First-principles data

## trigonal Ga<sub>3</sub>PAsSb(11-20) surface (P3m1), film 8.1 angstroms in thickness
DFT-PBEsol results
E<sub>vac</sub> − E<sub>CBM</sub>: 4.1 eV